Simulation summary

r²SCAN+D4 gives P_Ga^0 in ordered Ga0.5Al0.5P0.5Sb0.5 [P-4m2] (32-atom supercell, referenced to the pure elements) a defect formation energy of 2.3 eV.
mBEEF gives a two-dimensional crystal of As2Se3 an ionization potential of 5.8 eV.
HSE06 gives Ag substituting for Au (site 4 of 4) in Au9CuIn2 [P4/mmm] (1 in 18) a density of states within about 0.4 eV of the Fermi level of 0.264 states/eV per atom.
r2SCAN predicts that the (010) surface of SiGe [Pnnm] (11.8 Å film, hydrogen-capped) has an electron affinity of 3.4 eV.
DD-r²SCANH predicts that Ba2Lu2O5 [Ima2] has a computed widest gap near the Fermi level of 4.940 eV and a computed gap between filled and empty levels of 4.940 eV.
HISS gives the (10-10) surface of BaPdIn [P-62m] (13.4 Å film) (remark: doubtful) a density of states within about 0.2 eV of the Fermi level of 0.441 states/eV per atom.
HSE06 gives ScPd2Ni [P4/mmm] (remark: doubtful: the cells may be in different spin or electronic states, so their differences needn't come from the stated change) a density of states within about 0.4 eV of the Fermi level of 0.409 states/eV per atom, a spin polarisation near the Fermi level of -62.33 % and a largest spin moment on one atom of 0.633 μB.
PBEsol predicts that a (110)-oriented surface of IrAu8 [I4/mmm] (thickness t = 18.2 Å) has a work function of 5.3 eV.
PBEsol predicts that Cu4ZrS4 [I-42m] has a lowest optical phonon at the zone centre (negative if imaginary) of 66.34 cm⁻¹.
PBEsol+D3 gives a (100)-oriented surface of Rb4OBr2 [I4/mmm] (thickness t = 5.4 Å) an ionization potential of 2.0 eV.
LDA predicts that a (11-20)-oriented surface of MgZn2O3 [P-3m1] (thickness t = 9.0 Å) has an electron affinity of 4.6 eV.
HSE06+D3 predicts that a two-dimensional crystal of ordered Hf0.75Zr0.25S2 [R-3m] (1-layer slab) has a computed band gap of 2.0 eV.
r²SCAN+rVV10 gives a two-dimensional crystal of PbAt2 [R-3m] (1-layer slab) a cleavage energy of 0.2 J/m².
M11 gives a neutral Al vacancy in AlTiTaO6 [P42nm] (36-atom cell) (remark: doubtful: the moment doesn't fit the electron count, so bands are partly filled on this k-mesh) a computed widest gap near the Fermi level of 3.841 eV, a computed gap between filled and empty levels of 0.000 eV, a net spin moment of the cell of 2 μB and a largest spin moment on one atom of 0.645 μB.
HSEsol predicts that In4Bi3SbO8 [R-3m] (remark: doubtful: it includes the strain energy of another functional's geometry) has an energy of mixing from InBiO2 and InSbO2 in the R-3m structure of -3.829 meV/atom.
HSE06 predicts that the (101) surface of Nb5Mo4Fe [P4/mmm] (9.3 Å film) (remark: doubtful: it includes the strain energy of another functional's geometry) has a surface energy of 3.3 J/m².
PBEsol predicts that a (010)-oriented surface of MnFe3Co [Cm] (thickness t = 7.9 Å) has a net moment of 2.1 μB per atom.
LDA gives Ir substituting for Os in OsHCl6 [C2/m] (1 in 4) (remark: doubtful: it includes the strain energy of another functional's geometry) a substitution energy of 0.2 eV.
N12 gives the (001) surface of CoCrP2 [P21/m] (11.6 Å film) a work function of 5.0 eV.
HSE06 predicts that Va_Te^0 in Sr4SbTe3 [Pm-3m] (32-atom supercell, referenced to the pure elements) (remark: doubtful: it includes the strain energy of another functional's geometry) has a defect formation energy of 1.4 eV.
r²SCAN+SOC predicts that a (100)-oriented surface of Pd5Cu2Sb [I4/mmm] (thickness t = 10.1 Å) has a work function of 4.7 eV.
r²SCAN+rVV10 gives Bi_Nb (4-fold site) in Nb5Si3 [Fmmm] (1 out of 20) a density of states within about 0.4 eV of the Fermi level of 0.463 states/eV per atom.
HSE06 predicts that Ti3TaIn2 [P-3m1] has a computed band gap of 0.0 eV.
optPBE-vdW predicts that AlAsO4 [P21] has a mean electron mass of 0.55 electron masses.
PBEsol predicts that BaPd2Au4 [I4/mmm] (remark: doubtful: the k-mesh, or the interpolation on it, may be too coarse) has a density of states within about 0.4 eV of the Fermi level of 0.389 states/eV per atom.
r²SCAN+D3(BJ)-ATM gives BaCuAsS4 [I-4] a static permittivity of 11.
LAK gives Rb2PdF5 [P4/mmm] a density of states within about 0.4 eV of the Fermi level of 0.071 states/eV per atom.
HSE06 gives ordered Cd0.2Zn0.8Se0.4Te0.6 [Cm] a lattice constant a of 22.19 Å, a lattice constant b of 4.283 Å, a lattice constant c of 6.061 Å, a density of 5.477 g/cm³, a mean distance to the nearest neighbour of 2.563 Å and a β of the conventional cell of 105.7 °.
r2SCAN predicts that Va_Ga^0 (next to 4 P) in ordered GaP0.5As0.5 [P-4m2] (supercell size: 32 atoms) has a mean outward shift of the defect site's first shell of neighbours of -0.055 Å and a largest shift of a host atom of 0.079 Å.
HSE06 predicts that Sn substituting for In (site 1 of 6) in In6AlP6As [R3m] (1 in 18) has a computed widest gap near the Fermi level of 0.802 eV and a computed gap between filled and empty levels of 0.000 eV.
r²SCAN-L predicts that ordered Sn0.5Ge0.5In2Se4 [R3m] has a density of states within about 0.4 eV of the Fermi level of 0.238 states/eV per atom.
HSE06 gives YRuSn3 [I4mm] a density of states within about 0.2 eV of the Fermi level of 0.315 states/eV per atom.